Computed values

r2SCAN+rVV10 run on RbAgPu2S4 [Cmcm] finished: energy of formation = -1.68 eV/atom
DFT (r2SCAN) run on EuRhIrSi2 [I-4m2] finished: energy of formation = -1.06 eV/atom
r2SCAN+rVV10 run on InPuBr4 [C2/c] finished: energy of formation = -1.49 eV/atom
r2SCAN+rVV10 run on Rb2AgAuCl6 [I4/mmm] finished: energy of formation = -1.32 eV/atom
DFT (r2SCAN) run on Sr2Eu(AsO4)2 [R-3m] finished: energy of formation = -2.49 eV/atom
r2SCAN+rVV10 run on La6Ir2SeS3 [C2/m] finished: energy of formation = -1.84 eV/atom
DFT (r2SCAN) run on SrIr2Al10 [Cmcm] finished: energy of formation = -0.56 eV/atom
r2SCAN+U run on RbAcMo2O7 [P4/mmm] finished: energy of formation = -2.54 eV/atom
DFT (r2SCAN) run on V2RhPtH [P4/mmm] finished: energy of formation = -0.47 eV/atom
DFT (r2SCAN) run on Fe3Te4 [R-3] finished: energy of formation = -0.04 eV/atom
DFT (r2SCAN) run on EuGaGe [P63/mmc] finished: energy of formation = -0.71 eV/atom
DFT (r2SCAN) run on Sr2Pb2ErCu3O8 [P4/mmm] finished: energy of formation = -1.93 eV/atom
r2SCAN+rVV10 run on Cs3NaU3S8 [R-3m] finished: energy of formation = -1.72 eV/atom
DFT (r2SCAN) run on Hf4ZrMnSb2 [I4/mcm] finished: energy of formation = -0.49 eV/atom
DFT (r2SCAN) run on Nb3Zn [Pm-3m] finished: energy of formation = 0.01 eV/atom
r2SCAN+U run on ScUO4 [P21/c] finished: energy of formation = -3.68 eV/atom